Relaxed structures from a DFT study of interstitial Ca at the perfect 60° dislocation in Si (Fd-3m)

They can include metastable forms and reference structures, such as a clean host or a free molecule. Learned potentials proposed many of the starting structures, and made any amorphous part.

The defect in the dipole's cell (CaSi576, charge +1, net moment 1 μB), relaxed in r2SCAN:
577
Lattice="18.2425 -18.9558 -1.0481 21.6862 18.9558 0.6063 0 0 15.3992" pbc="T T T"
Si 23.791 -0.409 -0.164
Si 17.622 -2.762 -0.059
Si 25.906 0.482 -0.094
Si 19.832 -16.197 0.006
Si 22.113 -15.397 0.02
Si 15.472 -3.598 0.007
Si 22.097 -3.563 -0.03
Si 24.306 -2.741 -0.002
Si 15.499 -15.43 0.061
Si 15.647 -13.08 0.132
Si 22.278 -13.03 0.07
Si 24.55 -12.271 0.112
Si 17.852 -12.246 0.086
Si 17.892 -9.888 0.105
Si 24.593 -9.877 0.11
Si 20.103 -9.084 0.082
Si 13.497 -6.832 0.143
Si 20.045 -6.722 0.051
Si 26.839 -6.658 0.128
Si 15.639 -5.95 0.086
Si 22.257 -5.927 0.052
Si 11.293 -3.179 0.142
Si 13.543 -9.15 0.172
Si 26.848 -9.082 0.17
Si 29.09 -5.775 0.194
Si 29.102 -3.32 0.16
Si 11.343 -9.88 0.339
Si 10.886 -0.931 0.33
Si 31.537 -2.643 0.355
Si 32.242 -0.342 0.435
Si 9.123 -6.141 0.479
Si 38.802 -0.427 0.509
Si 34.515 0.399 0.509
Si 6.908 -6.78 0.601
Si 9.136 -3.855 0.586
Si 34.967 2.73 0.725
Si 4.979 -2.743 0.752
Si 30.805 3.844 0.895
Si 33.034 6.77 0.876
Si 5.427 -0.408 0.965
Si 7.702 0.31 1.036
Si 1.146 0.419 0.969
Si 30.818 6.132 0.996
Si 8.398 2.618 1.132
Si 28.596 9.87 1.137
Si 29.056 0.92 1.216
Si 28.648 3.174 1.34
Si 10.838 3.285 1.342
Si 10.839 5.738 1.298
Si 26.439 6.819 1.331
Si 13.086 9.05 1.318
Si 26.397 9.139 1.302
Si 24.293 13.072 1.345
Si 17.674 5.91 1.434
Si 24.292 5.949 1.397
Si 13.091 6.626 1.361
Si 19.884 6.709 1.432
Si 19.833 9.072 1.4
Si 15.339 9.855 1.372
Si 22.042 9.881 1.374
Si 15.388 12.249 1.37
Si 22.088 12.24 1.392
Si 17.658 13.015 1.409
Si 24.445 15.424 1.414
Si 15.619 2.722 1.498
Si 22.303 2.751 1.546
Si 17.827 3.545 1.518
Si 24.448 3.598 1.488
Si 17.828 15.381 1.461
Si 20.108 16.19 1.471
Si 13.972 -0.459 1.675
Si 20.525 -0.415 1.735
Si 16.111 0.386 1.666
Si 27.19 -0.301 1.791
Si 22.697 0.409 1.752
Si 18.768 -15.393 1.942
Si 18.75 -3.569 1.882
Si 14.371 -2.809 1.927
Si 20.934 -2.761 1.874
Si 16.536 -16.238 1.965
Si 18.937 -13.035 2
Si 21.174 -12.234 1.996
Si 21.221 -9.867 2.006
Si 16.798 -9.096 2.035
Si 23.458 -9.081 2.024
Si 16.735 -6.744 2.011
Si 23.417 -6.702 1.988
Si 18.92 -5.928 1.968
Si 25.651 -5.889 2.027
Si 12.358 -3.907 2.046
Si 25.539 -3.504 1.951
Si 27.781 -2.62 2.013
Si 14.587 -12.261 2.064
Si 14.615 -9.924 2.093
Si 27.973 -9.928 2.113
Si 30.229 -6.631 2.141
Si 12.433 -6.189 2.121
Si 32.515 -5.891 2.243
Si 10.239 -9.161 2.302
Si 32.643 -3.508 2.283
Si 34.983 -2.766 2.344
Si 31.204 0.71 2.263
Si 10.227 -6.861 2.364
Si 35.512 -0.44 2.428
Si 37.775 0.383 2.448
Si 5.858 -5.959 2.549
Si 8.116 -2.95 2.546
Si 5.928 -3.632 2.645
Si 33.977 3.614 2.666
Si 10.84 -0.899 2.775
Si 31.772 2.938 2.756
Si 34.067 5.945 2.771
Si 2.187 -0.394 2.895
Si 4.473 0.41 2.934
Si 8.561 -0.668 2.957
Si 4.955 2.745 2.993
Si 29.722 6.831 2.971
Si 29.699 9.135 3.032
Si 7.299 3.465 3.059
Si 7.42 5.855 3.093
Si 27.554 6.06 3.239
Si 9.707 6.594 3.199
Si 11.959 9.893 3.223
Si 25.306 9.938 3.222
Si 12.146 2.621 3.323
Si 14.284 5.872 3.308
Si 16.517 6.688 3.345
Si 23.185 6.737 3.32
Si 16.479 9.067 3.308
Si 23.132 9.09 3.293
Si 18.716 9.857 3.324
Si 18.767 12.224 3.333
Si 25.338 12.265 3.256
Si 21.005 13.031 3.328
Si 25.56 2.804 3.422
Si 14.392 3.489 3.386
Si 27.644 3.735 3.368
Si 21.004 5.919 3.364
Si 21.179 15.391 3.386
Si 23.421 16.225 3.368
Si 12.685 0.303 3.503
Si 18.989 2.748 3.465
Si 21.171 3.561 3.452
Si 17.216 -0.425 3.635
Si 19.379 0.402 3.631
Si 23.92 -0.394 3.691
Si 26.083 0.494 3.703
Si 22.104 -3.556 3.818
Si 17.631 -2.767 3.797
Si 24.319 -2.741 3.843
Si 19.831 -16.193 3.856
Si 15.485 -15.43 3.897
Si 22.109 -15.389 3.869
Si 22.277 -13.025 3.919
Si 17.85 -12.248 3.933
Si 20.103 -9.083 3.929
Si 20.048 -6.719 3.897
Si 15.639 -5.956 3.941
Si 22.261 -5.922 3.898
Si 15.484 -3.602 3.852
Si 11.215 -2.999 3.856
Si 15.642 -13.076 3.969
Si 24.548 -12.266 3.958
Si 17.892 -9.888 3.953
Si 24.593 -9.875 3.957
Si 26.847 -9.081 4.017
Si 13.51 -6.871 4.048
Si 26.838 -6.656 3.972
Si 29.087 -5.772 4.034
Si 29.087 -3.322 3.987
Si 13.547 -9.182 4.051
Si 11.341 -9.903 4.194
Si 31.507 -2.647 4.186
Si 32.089 -0.318 4.196
Si 9.133 -6.095 4.317
Si 34.427 0.407 4.318
Si 6.918 -6.752 4.442
Si 9.128 -3.796 4.41
Si 38.811 -0.432 4.359
Si 5.004 -2.744 4.619
Si 34.945 2.731 4.555
Si 33.025 6.744 4.732
Si 1.132 0.425 4.812
Si 30.816 3.787 4.762
Si 5.528 -0.42 4.857
Si 30.81 6.087 4.856
Si 7.873 0.289 4.974
Si 8.43 2.625 4.993
Si 28.599 9.895 4.98
Si 26.426 6.863 5.13
Si 26.393 9.174 5.126
Si 10.853 3.293 5.201
Si 10.845 5.743 5.151
Si 24.296 5.954 5.239
Si 13.094 6.63 5.212
Si 13.087 9.053 5.167
Si 15.34 9.853 5.225
Si 22.042 9.882 5.226
Si 15.39 12.243 5.222
Si 22.089 12.243 5.245
Si 24.3 13.067 5.207
Si 15.608 2.722 5.345
Si 28.729 2.99 5.312
Si 24.444 3.601 5.328
Si 17.67 5.907 5.285
Si 19.882 6.707 5.285
Si 19.832 9.072 5.251
Si 17.659 13.011 5.26
Si 17.83 15.374 5.308
Si 24.461 15.423 5.278
Si 20.107 16.186 5.32
Si 22.3 2.757 5.389
Si 17.822 3.54 5.368
Si 13.838 -0.504 5.498
Si 16.004 0.375 5.501
Si 20.549 -0.414 5.564
Si 22.713 0.415 5.557
Si 18.756 -3.571 5.735
Si 20.939 -2.76 5.721
Si 27.254 -0.33 5.681
Si 16.526 -16.232 5.807
Si 18.763 -15.396 5.791
Si 18.935 -13.037 5.85
Si 21.172 -12.236 5.847
Si 23.414 -6.706 5.837
Si 18.928 -5.928 5.818
Si 12.287 -3.738 5.809
Si 25.536 -3.515 5.798
Si 14.374 -2.812 5.764
Si 14.606 -12.274 5.919
Si 21.219 -9.869 5.856
Si 16.804 -9.094 5.886
Si 23.457 -9.085 5.873
Si 16.745 -6.74 5.862
Si 12.385 -6.062 5.937
Si 25.648 -5.897 5.876
Si 27.783 -2.651 5.86
Si 14.633 -9.949 5.953
Si 27.973 -9.923 5.961
Si 30.229 -6.624 5.983
Si 10.242 -9.142 6.142
Si 32.514 -5.882 6.087
Si 32.644 -3.493 6.114
Si 10.218 -6.839 6.203
Si 34.985 -2.76 6.185
Si 35.487 -0.429 6.234
Si 31.394 0.657 6.199
Si 37.765 0.388 6.279
Si 5.875 -5.954 6.405
Si 8.178 -2.95 6.42
Si 29.111 0.875 6.357
Si 5.972 -3.623 6.51
Si 34.022 3.623 6.526
Si 31.834 2.938 6.622
Si 34.085 5.95 6.625
Si 2.164 -0.39 6.724
Si 4.431 0.422 6.744
Si 4.954 2.751 6.834
Si 29.715 6.855 6.807
Si 8.763 -0.725 6.915
Si 7.298 3.48 6.9
Si 7.419 5.866 6.938
Si 29.703 9.156 6.872
Si 9.707 6.601 7.047
Si 27.587 3.897 7.125
Si 27.51 6.181 7.054
Si 23.138 9.091 7.144
Si 11.96 9.898 7.071
Si 25.322 9.916 7.083
Si 25.355 12.254 7.113
Si 12.148 2.59 7.182
Si 14.388 3.479 7.239
Si 14.28 5.864 7.159
Si 21.012 5.918 7.214
Si 16.513 6.682 7.196
Si 23.194 6.738 7.168
Si 16.477 9.061 7.158
Si 18.713 9.854 7.175
Si 18.764 12.221 7.183
Si 21 13.028 7.178
Si 21.171 15.388 7.234
Si 23.406 16.229 7.211
Si 18.992 2.747 7.314
Si 25.564 2.823 7.255
Si 21.175 3.558 7.301
Si 17.216 -0.42 7.448
Si 12.747 0.276 7.427
Si 23.821 -0.402 7.528
Si 19.393 0.401 7.457
Si 25.951 0.472 7.48
Si 17.622 -2.761 7.64
Si 19.832 -16.196 7.706
Si 22.113 -15.396 7.72
Si 22.259 -5.925 7.748
Si 15.472 -3.597 7.707
Si 22.098 -3.56 7.668
Si 24.307 -2.739 7.681
Si 15.506 -15.427 7.76
Si 15.65 -13.077 7.83
Si 22.278 -13.03 7.769
Si 24.55 -12.27 7.811
Si 17.854 -12.244 7.785
Si 17.894 -9.886 7.804
Si 24.593 -9.877 7.808
Si 20.104 -9.082 7.78
Si 13.497 -6.832 7.843
Si 20.047 -6.72 7.75
Si 26.84 -6.657 7.82
Si 15.639 -5.949 7.785
Si 29.104 -3.32 7.831
Si 11.293 -3.179 7.842
Si 13.543 -9.149 7.871
Si 26.848 -9.082 7.867
Si 29.091 -5.774 7.884
Si 11.343 -9.879 8.038
Si 31.54 -2.647 8.04
Si 10.885 -0.932 8.03
Si 32.277 -0.352 8.09
Si 9.124 -6.141 8.179
Si 38.801 -0.427 8.206
Si 34.54 0.4 8.199
Si 6.908 -6.779 8.3
Si 9.136 -3.855 8.286
Si 34.976 2.734 8.417
Si 4.978 -2.742 8.453
Si 30.811 3.849 8.579
Si 33.036 6.77 8.573
Si 5.426 -0.407 8.666
Si 7.702 0.311 8.736
Si 1.145 0.42 8.67
Si 30.817 6.136 8.693
Si 29.071 0.929 8.795
Si 8.397 2.619 8.832
Si 28.596 9.87 8.836
Si 28.654 3.172 9.034
Si 10.838 3.285 9.042
Si 10.839 5.738 8.996
Si 26.438 6.822 9.029
Si 13.086 9.051 9.013
Si 26.396 9.142 9.004
Si 24.293 13.072 9.046
Si 17.674 5.91 9.133
Si 24.293 5.947 9.094
Si 13.091 6.627 9.06
Si 19.884 6.709 9.131
Si 19.832 9.072 9.099
Si 15.339 9.853 9.073
Si 22.042 9.881 9.074
Si 15.389 12.246 9.067
Si 22.088 12.24 9.092
Si 17.658 13.015 9.11
Si 24.444 15.424 9.115
Si 15.618 2.722 9.197
Si 22.303 2.752 9.243
Si 17.826 3.545 9.216
Si 24.449 3.594 9.173
Si 17.829 15.381 9.156
Si 20.109 16.19 9.172
Si 13.971 -0.46 9.375
Si 20.534 -0.414 9.431
Si 27.163 -0.288 9.428
Si 16.11 0.386 9.365
Si 22.709 0.412 9.438
Si 18.772 -15.391 9.642
Si 18.75 -3.568 9.581
Si 25.517 -3.505 9.646
Si 14.371 -2.809 9.626
Si 20.934 -2.76 9.57
Si 16.541 -16.235 9.665
Si 18.94 -13.032 9.7
Si 21.176 -12.232 9.695
Si 21.222 -9.866 9.705
Si 16.8 -9.094 9.735
Si 23.459 -9.08 9.723
Si 16.736 -6.742 9.711
Si 23.416 -6.7 9.686
Si 18.921 -5.927 9.667
Si 25.652 -5.891 9.72
Si 12.358 -3.907 9.746
Si 27.768 -2.641 9.681
Si 14.593 -12.256 9.763
Si 14.616 -9.92 9.793
Si 27.971 -9.93 9.811
Si 30.234 -6.639 9.825
Si 12.433 -6.19 9.821
Si 32.517 -5.897 9.941
Si 31.295 0.761 9.894
Si 10.238 -9.162 10.002
Si 32.65 -3.513 9.961
Si 34.989 -2.768 10.044
Si 10.226 -6.862 10.064
Si 35.524 -0.443 10.12
Si 5.858 -5.959 10.249
Si 8.116 -2.95 10.246
Si 37.783 0.386 10.15
Si 5.928 -3.632 10.345
Si 33.996 3.626 10.361
Si 10.839 -0.899 10.475
Si 31.785 2.98 10.457
Si 34.072 5.955 10.47
Si 2.186 -0.394 10.595
Si 4.471 0.411 10.634
Si 8.561 -0.668 10.657
Si 4.955 2.745 10.692
Si 29.721 6.831 10.669
Si 29.698 9.135 10.732
Si 7.299 3.465 10.759
Si 7.42 5.855 10.793
Si 27.553 6.059 10.936
Si 9.707 6.592 10.898
Si 11.959 9.886 10.921
Si 25.305 9.939 10.923
Si 12.145 2.621 11.022
Si 14.283 5.871 11.006
Si 16.517 6.686 11.045
Si 23.186 6.734 11.018
Si 16.479 9.065 11.008
Si 23.132 9.088 10.992
Si 18.715 9.856 11.024
Si 18.767 12.223 11.032
Si 25.337 12.266 10.956
Si 21.004 13.03 11.028
Si 25.551 2.812 11.117
Si 14.392 3.489 11.085
Si 21.169 3.561 11.148
Si 27.64 3.731 11.056
Si 21.004 5.919 11.063
Si 21.179 15.39 11.086
Si 23.42 16.226 11.069
Si 12.684 0.302 11.202
Si 18.988 2.747 11.163
Si 17.217 -0.425 11.332
Si 19.381 0.401 11.326
Si 23.907 -0.401 11.388
Si 26.067 0.499 11.398
Si 22.095 -3.558 11.518
Si 17.63 -2.767 11.497
Si 24.31 -2.744 11.543
Si 19.833 -16.193 11.557
Si 15.499 -15.419 11.599
Si 22.11 -15.389 11.569
Si 22.276 -13.025 11.619
Si 17.855 -12.243 11.633
Si 20.105 -9.081 11.629
Si 20.047 -6.718 11.597
Si 15.638 -5.957 11.641
Si 22.261 -5.923 11.598
Si 15.483 -3.603 11.552
Si 11.214 -2.999 11.556
Ca 29.221 -0.44 11.565
Si 15.647 -13.068 11.67
Si 24.547 -12.268 11.658
Si 17.894 -9.885 11.653
Si 24.589 -9.877 11.657
Si 26.845 -9.091 11.717
Si 13.509 -6.873 11.748
Si 26.821 -6.667 11.673
Si 29.086 -5.837 11.738
Si 29.061 -3.404 11.696
Si 13.546 -9.183 11.751
Si 11.339 -9.905 11.894
Si 31.545 -2.659 11.88
Si 32.168 -0.297 11.893
Si 9.132 -6.096 12.016
Si 34.489 0.433 12.025
Si 6.917 -6.753 12.142
Si 9.128 -3.797 12.11
Si 38.812 -0.433 12.062
Si 5.003 -2.744 12.319
Si 34.958 2.757 12.26
Si 33.024 6.741 12.433
Si 1.132 0.426 12.513
Si 30.806 3.786 12.468
Si 5.528 -0.42 12.556
Si 30.806 6.088 12.557
Si 7.872 0.289 12.674
Si 8.43 2.625 12.693
Si 28.598 9.894 12.68
Si 26.425 6.86 12.829
Si 26.393 9.172 12.824
Si 10.853 3.293 12.901
Si 10.845 5.742 12.851
Si 24.294 5.952 12.938
Si 13.094 6.628 12.912
Si 13.087 9.051 12.867
Si 15.34 9.851 12.925
Si 22.043 9.881 12.925
Si 15.391 12.241 12.922
Si 22.089 12.241 12.944
Si 24.299 13.068 12.907
Si 15.608 2.722 13.044
Si 28.717 2.983 13.006
Si 24.437 3.597 13.031
Si 17.67 5.906 12.984
Si 19.882 6.706 12.984
Si 19.832 9.071 12.951
Si 17.659 13.009 12.96
Si 17.831 15.371 13.009
Si 24.461 15.423 12.978
Si 20.107 16.186 13.02
Si 22.293 2.757 13.087
Si 17.822 3.539 13.067
Si 13.838 -0.505 13.197
Si 16.005 0.374 13.199
Si 20.545 -0.415 13.261
Si 22.708 0.416 13.259
Si 18.754 -3.573 13.435
Si 20.936 -2.761 13.423
Si 16.528 -16.23 13.51
Si 18.765 -15.394 13.491
Si 21.173 -12.235 13.547
Si 23.411 -6.706 13.539
Si 18.927 -5.93 13.519
Si 12.286 -3.739 13.509
Si 25.517 -3.516 13.5
Si 14.373 -2.812 13.464
Si 27.145 -0.32 13.499
Si 18.936 -13.036 13.55
Si 14.602 -12.278 13.62
Si 21.219 -9.868 13.556
Si 16.802 -9.096 13.586
Si 23.457 -9.085 13.574
Si 16.743 -6.741 13.562
Si 12.384 -6.064 13.637
Si 25.648 -5.899 13.582
Si 27.771 -2.661 13.592
Si 14.63 -9.951 13.653
Si 27.972 -9.925 13.664
Si 30.234 -6.634 13.702
Si 10.241 -9.144 13.842
Si 32.515 -5.881 13.785
Si 32.647 -3.489 13.836
Si 10.217 -6.841 13.903
Si 34.988 -2.76 13.885
Si 31.364 0.644 13.917
Si 35.49 -0.431 13.957
Si 37.767 0.391 13.982
Si 5.875 -5.955 14.104
Si 8.178 -2.95 14.119
Si 5.972 -3.624 14.209
Si 29.06 0.91 14.188
Si 34.011 3.615 14.233
Si 31.815 2.934 14.329
Si 34.078 5.945 14.327
Si 2.165 -0.39 14.424
Si 4.432 0.422 14.444
Si 4.954 2.751 14.534
Si 29.713 6.851 14.511
Si 8.763 -0.725 14.614
Si 7.298 3.48 14.6
Si 7.419 5.865 14.638
Si 29.701 9.152 14.572
Si 9.707 6.599 14.747
Si 27.576 3.888 14.832
Si 27.508 6.174 14.752
Si 23.138 9.089 14.843
Si 11.96 9.889 14.774
Si 25.323 9.915 14.782
Si 25.355 12.253 14.811
Si 12.148 2.59 14.881
Si 14.389 3.479 14.939
Si 14.28 5.864 14.859
Si 21.012 5.917 14.914
Si 16.513 6.682 14.896
Si 23.195 6.736 14.869
Si 16.477 9.061 14.858
Si 18.713 9.853 14.874
Si 18.764 12.22 14.883
Si 21 13.027 14.877
Si 21.171 15.387 14.934
Si 23.405 16.23 14.91
Si 18.991 2.747 15.014
Si 25.548 2.822 14.964
Si 21.174 3.557 15.004
Si 17.216 -0.42 15.147
Si 12.749 0.276 15.126
Si 19.392 0.4 15.158
